| compound | system | theory | remark | electron-impact total ionization cross section (TICS) at 8 eV [Å²] | electron-impact total ionization cross section (TICS) at 10 eV [Å²] | electron-impact total ionization cross section (TICS) at 12 eV [Å²] | electron-impact total ionization cross section (TICS) at 15 eV [Å²] | electron-impact total ionization cross section (TICS) at 20 eV [Å²] | electron-impact total ionization cross section (TICS) at 30 eV [Å²] |
|---|---|---|---|---|---|---|---|---|---|
| gaseous MoOCl(NEt2) | name: chloro(diethylamido)oxomolybdenum | binary-encounter-Bethe (BEB) theory on Hartree-Fock orbitals with an ωB97M-V threshold | not checked against measurements; its ionization threshold is unsure; Hartree-Fock's electronic state may differ from DFT's; a ground state's spin is unsure | 0.00651 | 0.193 | 0.560 | 2.14 | 6.49 | 13.1 |
| gaseous Cu(allyl)2 | name: bis(allyl)copper | binary-encounter-Bethe (BEB) theory on Hartree-Fock orbitals with an ωB97M-V threshold | not checked against measurements; its ionization threshold is unsure; Hartree-Fock's electronic state may differ from DFT's | 0.289 | 1.09 | 1.90 | 3.44 | 6.74 | 11.8 |
| gaseous IrCp(C2Me2) | name: (2-butyne)(cyclopentadienyl)iridium | binary-encounter-Bethe (BEB) theory on Hartree-Fock orbitals with an ωB97M-V threshold | not checked against measurements; Hartree-Fock's electronic state may differ from DFT's | 0.111 | 0.923 | 2.51 | 5.21 | 10.8 | 18.9 |
| gaseous GaCpMe | name: (cyclopentadienyl)(methyl)gallium | binary-encounter-Bethe (BEB) theory on Hartree-Fock orbitals with an ωB97M-V threshold | not checked against measurements | 0.189 | 1.00 | 2.11 | 3.75 | 7.33 | 12.4 |
| gaseous Ni(dmamp) | name: (1-dimethylamino-2-methyl-2-propoxo)nickel | binary-encounter-Bethe (BEB) theory on Hartree-Fock orbitals with an ωB97M-V threshold | not checked against measurements; Hartree-Fock's electronic state may differ from DFT's | 0.368 | 0.841 | 1.45 | 2.88 | 6.72 | 13.0 |
| gaseous Mn(OAc) | name: (acetato)manganese | binary-encounter-Bethe (BEB) theory on Hartree-Fock orbitals with an ωB97M-V threshold | not checked against measurements; Hartree-Fock's electronic state may differ from DFT's | 0.182 | 0.619 | 0.977 | 1.74 | 3.49 | 6.42 |
| gaseous AlMe | name: methylaluminium | binary-encounter-Bethe (BEB) theory on Hartree-Fock orbitals with an ωB97M-V threshold | not checked against measurements | 0.0878 | 0.887 | 1.58 | 2.60 | 4.36 | 6.24 |
| gaseous AlMe(iBu) | name: isobutyl(methyl)aluminium | binary-encounter-Bethe (BEB) theory on Hartree-Fock orbitals with an ωB97M-V threshold | not checked against measurements | 0.391 | 0.906 | 1.54 | 3.22 | 7.21 | 12.7 |
| gaseous GaMe2(NiPr2) | name: (diisopropylamido)dimethylgallium | binary-encounter-Bethe (BEB) theory on Hartree-Fock orbitals with an ωB97M-V threshold | not checked against measurements | 0.0739 | 0.482 | 1.12 | 3.08 | 9.06 | 17.8 |
| gaseous W(OMe)4 | name: tetramethoxotungsten | binary-encounter-Bethe (BEB) theory on Hartree-Fock orbitals with an ωB97M-V threshold | not checked against measurements; its ionization threshold is unsure; Hartree-Fock's electronic state may differ from DFT's | 0.294 | 0.843 | 1.35 | 3.09 | 7.05 | 13.8 |
| gaseous Pt(cod) | name: (1,5-cyclooctadiene)platinum | binary-encounter-Bethe (BEB) theory on Hartree-Fock orbitals with an ωB97M-V threshold | not checked against measurements; Hartree-Fock's electronic state may differ from DFT's | 0.118 | 0.805 | 2.42 | 5.45 | 11.1 | 19.2 |
| gaseous Ru(PhEt)(cod) | name: (1,5-cyclooctadiene)(ethylbenzene)ruthenium | binary-encounter-Bethe (BEB) theory on Hartree-Fock orbitals with an ωB97M-V threshold | not checked against measurements; Hartree-Fock's electronic state may differ from DFT's | 0.386 | 1.54 | 3.59 | 7.94 | 16.9 | 30.3 |
| gaseous TaI | name: tantalum monoiodide | binary-encounter-Bethe (BEB) theory on Hartree-Fock orbitals with an ωB97M-V threshold | not checked against measurements; Hartree-Fock's electronic state may differ from DFT's; a ground state's spin is unsure | 0.207 | 0.938 | 2.54 | 5.01 | 7.84 | 10.6 |
| gaseous Hf(NMe2)3(OEt) | name: tris(dimethylamido)(ethoxo)hafnium | binary-encounter-Bethe (BEB) theory on Hartree-Fock orbitals with an ωB97M-V threshold | not checked against measurements; Hartree-Fock's electronic state may differ from DFT's | 0.0594 | 0.717 | 1.76 | 4.44 | 11.4 | 22.2 |
| gaseous TeMe(vinyl) | name: methyl(vinyl)tellurium | binary-encounter-Bethe (BEB) theory on Hartree-Fock orbitals with an ωB97M-V threshold | not checked against measurements | 0.0892 | 0.835 | 1.75 | 3.52 | 6.35 | 10.2 |
| gaseous Hf(MeCp)2 | name: bis(methylcyclopentadienyl)hafnium | binary-encounter-Bethe (BEB) theory on Hartree-Fock orbitals with an ωB97M-V threshold | not checked against measurements; Hartree-Fock's electronic state may differ from DFT's; a ground state's spin is unsure | 1.57 | 3.30 | 5.50 | 8.55 | 14.9 | 24.2 |
| gaseous P(NMe2)3 | name: tris(dimethylamino)phosphine | binary-encounter-Bethe (BEB) theory on Hartree-Fock orbitals with an ωB97M-V threshold | not checked against measurements | 0.109 | 0.745 | 1.74 | 3.73 | 9.09 | 17.5 |
| gaseous Rh(Me-amd)(C2H4) | name: (N,N'-dimethylacetamidinato)(ethylene)rhodium | binary-encounter-Bethe (BEB) theory on Hartree-Fock orbitals with an ωB97M-V threshold | not checked against measurements; Hartree-Fock's electronic state may differ from DFT's | 0.277 | 0.949 | 2.15 | 4.58 | 9.76 | 17.6 |
| gaseous RuCpEt | name: (cyclopentadienyl)(ethyl)ruthenium | binary-encounter-Bethe (BEB) theory on Hartree-Fock orbitals with an ωB97M-V threshold | not checked against measurements; Hartree-Fock's electronic state may differ from DFT's | 0.348 | 1.05 | 2.49 | 4.79 | 9.41 | 16.1 |
| gaseous GaMe2(PH3) | name: dimethyl(phosphine)gallium | binary-encounter-Bethe (BEB) theory on Hartree-Fock orbitals with an ωB97M-V threshold | not checked against measurements | 0.574 | 1.10 | 1.85 | 3.21 | 6.58 | 10.9 |
| gaseous HfF2(NH2) | name: amidodifluorohafnium | binary-encounter-Bethe (BEB) theory on Hartree-Fock orbitals with an ωB97M-V threshold | not checked against measurements; Hartree-Fock's electronic state may differ from DFT's | 0.100 | 0.435 | 0.779 | 1.38 | 2.72 | 5.11 |
| gaseous SrI | name: strontium monoiodide | binary-encounter-Bethe (BEB) theory on Hartree-Fock orbitals with an ωB97M-V threshold | not checked against measurements | 1.89 | 3.26 | 5.34 | 7.71 | 10.0 | 11.8 |
| gaseous Si(NiPr2) | name: (diisopropylamido)silicon | binary-encounter-Bethe (BEB) theory on Hartree-Fock orbitals with an ωB97M-V threshold | not checked against measurements | 0.707 | 1.33 | 2.26 | 4.07 | 8.64 | 15.3 |
| gaseous Te(SiMe3)2 | name: bis(trimethylsilyl)tellurium | binary-encounter-Bethe (BEB) theory on Hartree-Fock orbitals with an ωB97M-V threshold | not checked against measurements | 0.142 | 1.09 | 2.58 | 5.61 | 12.5 | 21.8 |